formula, space group, system, functional, single-crystal elastic constant C33 [GPa], single-crystal elastic constant C44 [GPa], Voigt-Reuss-Hill Poisson ratio ν_VRH, polycrystalline P-wave velocity [km s⁻¹], "speed of sound (shear waves, polycrystal) [km s⁻¹]", θ_D^el [K]
Bi4SSc5, "I4/mmm, No. 139", on the lattice of Sc5Sb4S, DFT (r2SCAN), 193.9, 30.70, 0.273, 4.350, 2.429, 279.2